DFT results

With DFT-PBEsol, we obtain for tetragonal Cs2SeI4 (I4/mmm, No. 139) ((001)-plane biaxial strain: -2.4%) a calculated band gap of 1.42 eV.
With DFT-HSE06, we obtain for tetragonal BiCd4Na2K2As3 (I4mm, No. 107) a calculated band gap of 0.27 eV.
Calculations on ZrAlSe (P4/nmm) (on the lattice of ZrGaSe) with DFT-HSE06 yield a calculated band gap of 0.00 eV.
With HSE06+D3(BJ), we obtain for ScGaTe3 (Cmc21) a calculated band gap of 0.81 eV.
Calculations on Ca2AuSb (Fm-3m) with revM11 yield a calculated band gap of 3.68 eV.
With r2SCAN+D4+SOC, we obtain for orthorhombic GaMg2PN4 (Pmn21, No. 31) a calculated band gap of 3.20 eV.
With r2SCAN+D3(BJ)-ATM, we obtain for tetragonal MgCuAgSiSe4 (I-4, No. 82) a calculated band gap of 1.19 eV.
Calculations on tetragonal AlBa2O3Br (P4/nmm, No. 129) with GW (G0W0@PBE) yield a calculated band gap of 4.54 eV.
Calculations on Li2NaInCl6 (R3) (-2.4% biaxial strain in the (10-10) plane) with DFT-HSE06 yield a calculated band gap of 5.15 eV.
Calculations on monoclinic AlScY4N6 (C2/m, No. 12) with DFT-PBEsol yield a calculated band gap of 0.25 eV.
Calculations on trigonal NbVZrN3 (P3m1, No. 156) with revTPSS yield a calculated band gap of 0.00 eV.
Calculations on In5Ga2Sb7 (I-4m2) with DFT-HSE06 yield a calculated band gap of 0.29 eV.